1. loss of the cyclic CH$_2$CH$_2$CHCHCH$_2$CHCHCH ligand from adsorbed Ir(cyclo-CH$_2$CH$_2$CHCHCH$_2$CHCHCH) to the Ir(100) surface, leaving Ir*: RPBE//rev-vdW-DF2 (remark: this method puts whole depositions too far uphill) reaction energy with each species adsorbed separately 0.48 eV
2. CCHCO* fragmentation step giving CHC* + CO* on an Pt(111) slab: rev-vdW-DF2 (remark: not checked against measurements) reaction energy with each species adsorbed separately 0.00 eV
3. reaction Rh(cod)(Cp)* → Rh(cyclo[CCH$_2$CH$_2$CHCHCH$_2$CH$_2$CH])(Cp)* + H* on Rh(100), cod: 1,5-cyclooctadiene: optB88-vdW//rev-vdW-DF2 (remark: this method puts whole depositions too far uphill; an adsorbate's ring lies on the surface, and has nearly left its metal) reaction energy with each species adsorbed separately -1.94 eV
4. amorphous SiO$_2$ with an areal OH density of 4.1 groups/nm², reaction O-H* + O-SiH2Me* → (O)2SiHMe* + H2 (later ligand exchange; following O-H* + SiH3Me → O-SiH2Me* + H2; the grafted Si is bonded to one O of the surface), 1.45 nm² cell: ωB97M-V//r2SCAN+rVV10 (remark: not checked against measurements; one patch of a glass that a learned potential made) E$_{rxn}$ to fully separated products -0.71 eV, ΔE(ads. products), pre-desorption reaction energy -0.78 eV, desorption energy E$_{des}$ (gaseous product) 0.06 eV
5. otherwise H-covered 3C-SiC(001)-2×1, reaction SiH2(g) → SiH2* (addition to dangling bonds; one Si atom bonds to the bare site) at a bare Si atom, a neighbouring Si bears H, 1.52 nm² cell: HSE06-D3(BJ)//r2SCAN+rVV10 (remark: not checked against measurements; a structure isn't fully relaxed) reaction energy from separated reactants to product -2.89 eV
6. hydrogen-passivated (2×1) reconstruction of the germanium (001) surface, outside the reaction site, reaction Si3H8(g) → Si2H5* + SiH3* (dissociative adsorption; Si2H5 goes to the Ge atom and SiH3 to the Sn atom) at the two atoms of one dimer (bare Ge and bare Sn), 2.56 nm² cell: r2SCAN+rVV10 (remark: not checked against measurements; one fragment hasn't reached its own site; other bonds change too) reaction energy from separated reactants to product -0.52 eV
7. CH$_3$OH* → CH$_3$O* + H* on Mo(110) precovered with 12.5 CO/nm², 1.12 nm² cell: rev-vdW-DF2 (remark: not checked against measurements) reaction energy with each species adsorbed separately -1.00 eV
8. surface reaction Al(CH3)3Cl* + RuCl3* ⟶ Al(CH3)2Cl* + Ru(CH3)Cl3* on the Al/Ru-terminated RuAl(110) slab: RPBE//rev-vdW-DF2 (remark: this method puts whole depositions too far uphill) reaction energy with each species adsorbed separately -1.61 eV
9. reaction dmap* → CH3N(CH3)CH2C(CH3)O* + H* on Al-terminated Ni2Al3(10-11), dmap: 1-dimethylamino-2-propoxide: RPBE//rev-vdW-DF2 (remark: not checked against measurements) reaction energy with each species adsorbed separately 0.05 eV
10. iodine loss from adsorbed SiH$_2$I$_2$ (SiH$_2$I$_2$* → SiH$_2$I* + I*) on the Mo/Si-terminated (110) slab of tetragonal MoSi$_2$: RPBE//rev-vdW-DF2 (remark: not checked against measurements) reaction energy with each species adsorbed separately -0.19 eV
11. SiCl$_2$CH$_3$(a) → CH$_3$(a) + SiCl$_2$(a) at the Si-terminated Mo$_5$Si$_3$(110) surface: rev-vdW-DF2 (remark: not checked against measurements) reaction energy with each species adsorbed separately -0.12 eV
12. amorphous Si$_3$N$_4$ with NH$_2$ and NH surface densities of 4.3 and 4.3 nm⁻², etch step (*N)3Si(OH) + H2O(g) → (*N)2Si(OH)2 + *NH (H2O breaking the Si-N back bond, with a neighbouring group of the surface as the proton's relay), at the Si that starts bonded to O at 1.65, N at 1.73, N at 1.78 and N at 1.79 Å, whose 1.73 Å bond breaks, 1.16 nm² cell: HSE06-D3(BJ)//r2SCAN+rVV10 (remark: not checked against measurements; its edge-sharing tetrahedra may be unusually reactive; one patch of a glass that a learned potential made; one site of one small amorphous model; the surface is metastable, as it has a lower form) product energy relative to the separated reactants -0.20 eV
13. *HCHO → *CH$_2$ + *O on Ru(0001) predosed with chlorine to 5.9 atoms nm⁻², 1.02 nm² cell: r2SCAN+rVV10//rev-vdW-DF2 (remark: not checked against measurements) reaction energy with each species adsorbed separately -1.04 eV
14. HfSiO$_4$ in the amorphous state, reaction Hf-O + CH3OH → Hf-OCH3 + H-O of one molecule with one Hf-O bond, at one 2.11 Å bond picked as typical, with the attacked Hf bonded to 6 O, and the leaving O to 1 Si and 2 Hf at angles of 92° and 135° to the bond: r2SCAN+rVV10 (remark: this method missed its lab check on reaction energies; a learned potential made the glass; other bonds change too; the search is unsure in glasses with a metal; the attacked bond doesn't fully break) overall reaction energy from the free gas molecule and guest-free glass to the product (negative if downhill) 1.24 eV
15. H-containing amorphous SiBCN (8 at.% H, simulated as Si$_{28}$B$_{24}$N$_{54}$C$_8$H$_{10}$), reaction Si-C + CH3OH → Si-OCH3 + H-C of one molecule with one Si-C bond, at one 1.9 Å bond picked as typical, with the attacked Si bonded to 3 N and 1 C, and the leaving C to 2 B and 2 Si at angles of 99°, 107° and 119° to the bond: r2SCAN+rVV10 (remark: this method missed its lab check on reaction energies; the glass is a bond-switching model; this glass's gap and easiest reactions may be those of defects) overall reaction energy from the free gas molecule and guest-free glass to the product (negative if downhill) 4.07 eV